With DLPNO-CCSD(T)/CBS//B3LYP-D4 plus ωB97M-V/SMD solvation, we obtain for the aqueous reaction HF + Zn(OH)(OGa(OH)2(H2O))(H2O)2 → Ga(OH)3(H2O) + ZnF(OH)(H2O)2 (undissociated molecules at 1 mol/L in pure water, no explicit solvent) (remark: checked against only a few measurements; the continuum hydrates HF too weakly) a Gibbs energy of reaction at 25 °C of 10.0 kJ/mol. Calculations on the conversion of CH₃C(O)OOH and SiF(OH)(SiH₃)₂ to CH₃COOH and SiF(OH)(SiH₃)(OSiH₃) in an aqueous medium (1 M in pure H2O, no dissociation, no explicit solvent waters) with r2SCAN-D4/SMD//B3LYP-D4 (remark: checked against only a few measurements) yield a Gibbs energy of reaction at 25 °C of -530.6 kJ/mol. Calculations on the aqueous-phase reaction between HF and Si(OH)₃(OHf(OH)₃) producing SiF(OH)₃ and Hf(OH)₄ (1 M in pure H2O, no dissociation, no explicit solvent waters) with LC-ωPBE-D3(BJ)/SMD//B3LYP-D4 (remark: checked against only a few measurements; the continuum hydrates HF too weakly) yield a Gibbs energy of reaction at 25 °C of -16.0 kJ/mol. With PBE0-D3(BJ)/SMD//B3LYP-D4, we obtain for the conversion of Si(OH)₂(OSiH₃)(CH₂CH₂CH₂NH₂) and H₂O to Si(OH)₃(CH₂CH₂CH₂NH₂) and SiH₃(OH) in an aqueous medium (1 M in pure H2O, no dissociation, no explicit solvent waters) (remark: checked against only a few measurements) a Gibbs energy of reaction at 25 °C of 9.8 kJ/mol. With ωB97M-V/C-PCM//B3LYP-D4, we obtain for the aqueous reaction Si(CH3)(OSiH3)3 + H2O2 → Si(CH3)(OOH)(OSiH3)2 + SiH3(OH) (undissociated molecules at 1 mol/L in pure water, no explicit solvent) (remark: checked against only a few measurements) a Gibbs energy of reaction at 25 °C of 27.6 kJ/mol. With ωB97M-V/C-PCM//B3LYP-D4, we obtain for the conversion of CH₃C(O)OOH and SiH(OH)(SiH₃)(SnH₃) to CH₃COOH and Si(OH)₂(SiH₃)(SnH₃) in an aqueous medium (1 M in pure H2O, no dissociation, no explicit solvent waters) (remark: checked against only a few measurements) a Gibbs energy of reaction at 25 °C of -430.7 kJ/mol. With r2SCAN-D4/SMD//B3LYP-D4, we obtain for the conversion of [SiH₂(OH)(BH₃)]⁻ and HF to [BH₄]⁻ and SiH₂F(OH) in water (1 M in pure H2O, no dissociation, no explicit solvent waters) (remark: ωB97M-V favors borates' fluorination far too much, to judge by measurements; the continuum hydrates HF too weakly; continuum solvation is poor at so high a charge) a Gibbs energy of reaction at 25 °C of -135.1 kJ/mol. Calculations on the aqueous reaction SiF2(NH2)(NHSiH3) + H3PO4 → SiH3(NH2) + SiF2(NH2)(OP(O)(OH)2) (undissociated molecules at 1 mol/L in pure water, no explicit solvent) with DLPNO-CCSD(T)/CBS//B3LYP-D4 plus ωB97M-V/SMD solvation (remark: checked against only a few measurements) yield a Gibbs energy of reaction at 25 °C of -20.6 kJ/mol. Calculations on the conversion of Y(OH)₂(OY(OH)₂(H₂O))(H₂O) into Y(OH)₂(OOH)(H₂O) and Y(OH)₃(H₂O) by reaction with H₂O₂ in water (1 M in pure H2O, no dissociation, no explicit solvent waters) with PBE0-D3(BJ)/SMD//B3LYP-D4 (remark: checked against only a few measurements) yield a Gibbs energy of reaction at 25 °C of 34.4 kJ/mol. Calculations on the aqueous reaction H2O + GeH(OH)2(SiH3) → H2 + Ge(OH)3(SiH3) (undissociated molecules at 1 mol/L in pure water, no explicit solvent) with PBE0-D3(BJ)/SMD//B3LYP-D4 (remark: checked against only a few measurements) yield a Gibbs energy of reaction at 25 °C of -19.6 kJ/mol. With r2SCAN-D4/SMD//B3LYP-D4, we obtain for the aqueous reaction H2O2 + GeH2(SiH3)2 → H2O + GeH(OH)(SiH3)2 (undissociated molecules at 1 mol/L in pure water, no explicit solvent) (remark: checked against only a few measurements) a Gibbs energy of reaction at 25 °C of -342.6 kJ/mol. Calculations on the aqueous reaction H3PO4 + Sc(OH)2(OScF(OH)(H2O))(H2O) → ScF(OH)(OP(O)(OH)2)(H2O) + Sc(OH)3(H2O) (1 M in pure H2O, no dissociation, no explicit solvent waters) with LC-ωPBE-D3(BJ)/SMD//B3LYP-D4 (remark: checked against only a few measurements) yield a Gibbs energy of reaction at 25 °C of -14.9 kJ/mol. Calculations on the conversion of HF and InCl₂(NH₂)(H₂O) to NH₃ and InFCl₂(H₂O) in an aqueous medium (1 M in pure H2O, no dissociation, no explicit solvent waters) with LC-ωPBE-D3(BJ)/SMD//B3LYP-D4 (remark: checked against only a few measurements; the continuum hydrates HF too weakly) yield a Gibbs energy of reaction at 25 °C of 10.5 kJ/mol. With ωB97M-V/C-PCM//B3LYP-D4, we obtain for the conversion of HF and SiH₂(NH₂)(NHSiH₃) to SiH₂F(NH₂) and SiH₃(NH₂) in an aqueous medium (1 M in pure H2O, no dissociation, no explicit solvent waters) (remark: checked against only a few measurements) a Gibbs energy of reaction at 25 °C of -80.1 kJ/mol. Calculations on the conversion of Zn(OH)(OIn(OH)₂(H₂O))(H₂O)₂ into In(OH)₃(H₂O) and ZnF(OH)(H₂O)₂ by reaction with HF in water (1 M in pure H2O, no dissociation, no explicit solvent waters) with LC-ωPBE-D3(BJ)/SMD//B3LYP-D4 (remark: checked against only a few measurements; the continuum hydrates HF too weakly) yield a Gibbs energy of reaction at 25 °C of 6.2 kJ/mol. With ωB97M-V/C-PCM//B3LYP-D4, we obtain for the aqueous reaction HF + H4O7Si4 (SMILES O[Si]12O[SiH]3O[SiH](O[SiH](O3)O1)O2) → H3FO6Si4 (SMILES F[Si]12O[SiH]3O[SiH](O[SiH](O3)O1)O2) + H2O (1 M in pure H2O, no dissociation, no explicit solvent waters) (remark: checked against only a few measurements) a Gibbs energy of reaction at 25 °C of -15.6 kJ/mol. With PBE0-D3(BJ)/SMD//B3LYP-D4, we obtain for the conversion of Si(NH₂)(SiH₃)₂(NHSiH₃) and H₂O to SiH₃(NH₂) and Si(OH)(NH₂)(SiH₃)₂ in an aqueous medium (1 M in pure H2O, no dissociation, no explicit solvent waters) (remark: checked against only a few measurements) a Gibbs energy of reaction at 25 °C of -31.1 kJ/mol. Calculations on the conversion of SiF₄ and H₂O₂ to HF and SiF₃(OOH) in an aqueous medium (1 M in pure H2O, no dissociation, no explicit solvent waters) with ωB97M-V/SMD//B3LYP-D4 (remark: checked against only a few measurements; the continuum hydrates HF too weakly) yield a Gibbs energy of reaction at 25 °C of 52.8 kJ/mol and an electronic energy of reaction of 49.9 kJ/mol. Calculations on the conversion of H₂O₂ and GeH₂(GeH₃)₂ to H₂O and GeH₂(GeH₃)(OGeH₃) in an aqueous medium (1 M in pure H2O, no dissociation, no explicit solvent waters) with LC-ωPBE-D3(BJ)/SMD//B3LYP-D4 (remark: checked against only a few measurements) yield a Gibbs energy of reaction at 25 °C of -339.6 kJ/mol. Calculations on the conversion of H₂O₂ and Ge(OH)₃(SiH₃) to H₂O and Ge(OH)₃(OSiH₃) in an aqueous medium (1 M in pure H2O, no dissociation, no explicit solvent waters) with DLPNO-CCSD(T)/CBS//B3LYP-D4 plus ωB97M-V/SMD solvation (remark: checked against only a few measurements) yield a Gibbs energy of reaction at 25 °C of -454.4 kJ/mol. Calculations on the conversion of H₂O and Ge(SiH₃)₃(OSiH₃) to Ge(OH)(SiH₃)₂(OSiH₃) and SiH₄ in an aqueous medium (1 M in pure H2O, no dissociation, no explicit solvent waters) with r2SCAN-D4/SMD//B3LYP-D4 (remark: checked against only a few measurements) yield a Gibbs energy of reaction at 25 °C of -21.0 kJ/mol. Calculations on the aqueous reaction NH3 + Ti(OH)3(NHTi(OH)3) → Ti(OH)3(NH2) + Ti(OH)3(NH2) (undissociated molecules at 1 mol/L in pure water, no explicit solvent) with PBE0-D3(BJ)/SMD//B3LYP-D4 (remark: checked against only a few measurements) yield a Gibbs energy of reaction at 25 °C of -57.9 kJ/mol. Calculations on the conversion of H₂O₂ and Si₂H₆ to SiH₃(OOH) and SiH₄ in an aqueous medium (1 M in pure H2O, no dissociation, no explicit solvent waters) with ωB97M-V/C-PCM//B3LYP-D4 (remark: checked against only a few measurements) yield a Gibbs energy of reaction at 25 °C of -69.6 kJ/mol. With ωB97M-V/SMD//B3LYP-D4, we obtain for the aqueous reaction HOOCCOOH + Zn(OH)(OSn(OH)3)(H2O)2 → Sn(OH)3(OC(O)(C(O)(OH))) + Zn(OH)2(H2O)2 (undissociated molecules at 1 mol/L in pure water, no explicit solvent) (remark: checked against only a few measurements) a Gibbs energy of reaction at 25 °C of -4.0 kJ/mol and an electronic energy of reaction of 20.7 kJ/mol. With PBE0-D3(BJ)/SMD//B3LYP-D4, we obtain for the aqueous reaction Si(NH2)3(N(CH3)2) + H3PO4 → CH3(NHCH3) + Si(NH2)3(OP(O)(OH)2) (1 M in pure H2O, no dissociation, no explicit solvent waters) (remark: checked against only a few measurements) a Gibbs energy of reaction at 25 °C of -105.6 kJ/mol. With LC-ωPBE-D3(BJ)/SMD//B3LYP-D4, we obtain for the aqueous reaction SiF3(NHSiH3) + H2O → SiH3(NH2) + SiF3(OH) (undissociated molecules at 1 mol/L in pure water, no explicit solvent) (remark: checked against only a few measurements) a Gibbs energy of reaction at 25 °C of -26.5 kJ/mol. Calculations on the conversion of H₂O₂ and SiH(SiH₃)(OSiH₃)₂ to H₂O and Si(OH)(SiH₃)(OSiH₃)₂ in an aqueous medium (1 M in pure H2O, no dissociation, no explicit solvent waters) with r2SCAN-D4/SMD//B3LYP-D4 (remark: checked against only a few measurements) yield a Gibbs energy of reaction at 25 °C of -446.8 kJ/mol. Calculations on the conversion of HF and Si(NH₂)₂(NHSiH₃)₂ to NH₃ and SiF(NH₂)(NHSiH₃)₂ in an aqueous medium (1 M in pure H2O, no dissociation, no explicit solvent waters) with PBE0-D3(BJ)/SMD//B3LYP-D4 (remark: checked against only a few measurements; the continuum hydrates HF too weakly) yield a Gibbs energy of reaction at 25 °C of -88.8 kJ/mol. With ωB97M-V/SMD//B3LYP-D4, we obtain for the aqueous-phase reaction between HF and Si(OH)₃(OSiF(OH)₂) producing SiF₂(OH)₂ and Si(OH)₄ (1 M in pure H2O, no dissociation, no explicit solvent waters) (remark: checked against only a few measurements; the continuum hydrates HF too weakly) a Gibbs energy of reaction at 25 °C of -26.9 kJ/mol and an electronic energy of reaction of -18.4 kJ/mol. Calculations on the conversion of HOCl and SiH(SiH₃)₃ to HCl and SiH(SiH₃)₂(OSiH₃) in an aqueous medium (1 M in pure H2O, no dissociation, no explicit solvent waters) with ωB97M-V/C-PCM//B3LYP-D4 (remark: checked against only a few measurements) yield a Gibbs energy of reaction at 25 °C of -398.0 kJ/mol. With DLPNO-CCSD(T)/CBS//B3LYP-D4 plus ωB97M-V/SMD solvation, we obtain for the conversion of H₂O₂ and Si(OH)(SiH₃)₃ to Si(OH)(OOH)(SiH₃)₂ and SiH₄ in an aqueous medium (1 M in pure H2O, no dissociation, no explicit solvent waters) (remark: checked against only a few measurements) a Gibbs energy of reaction at 25 °C of -79.0 kJ/mol. Calculations on the aqueous reaction CH3C(O)OOH + H13FSi9 (SMILES F[Si]12[SiH2][SiH]3[SiH2][SiH]([SiH2][SiH]1[SiH2]3)[SiH2]2) → CH3COOH + H13FOSi9 (SMILES F[Si]12O[SiH2][SiH]3[SiH2][SiH]([SiH2][SiH]1[SiH2]3)[SiH2]2) (undissociated molecules at 1 mol/L in pure water, no explicit solvent) with ωB97M-V/C-PCM//B3LYP-D4 (remark: checked against only a few measurements) yield a Gibbs energy of reaction at 25 °C of -511.4 kJ/mol.